Simulation summary

non-crystalline InGaZnO4 formed by cooling at 270 kelvin per picosecond, O atom (bonded to 3 In and 1 Zn; 3.82 Å from the defect) at interstitial H (charge +1; as a hydroxyl; nearest metals Ga at 2.4 Å, Zn at 2.5 Å, Zn at 2.6 Å, In at 2.9 Å and Zn at 2.9 Å)
functional: LAK on r2SCAN geometries
remark: such values missed their lab check; a learned potential made the glass; includes a lasting rearrangement of the glass
C_Q(¹⁷O): 1.66 MHz

amorphous SiO2 with 4.1 OH per 100 Å² of surface, reaction O-H* + HfI4 → O-HfI3* + HI at a full inhibitor layer of (dimethylamino)trimethylsilane (bound by SiMe3(NMe2) + H* → SiC3H9* + C2H7N; 2.8 per nm²), less one molecule per cell,, 1.45 nm² surface unit cell, gas-phase pressure of 10 Pa
functional: transition-state theory on ωB97M-V//r2SCAN+rVV10
remark: not checked against measurements; one patch of a glass that a learned potential made; the slab has a lower form; with estimated vibrations
common logarithm of the net per-site reaction rate in s⁻¹ at 150 °C, competition from other reactions ignored: 1.7
common logarithm of the net per-site reaction rate in s⁻¹ at 250 °C, competition from other reactions ignored: 1.1
common logarithm of the net per-site reaction rate in s⁻¹ at 350 °C, competition from other reactions ignored: 0.7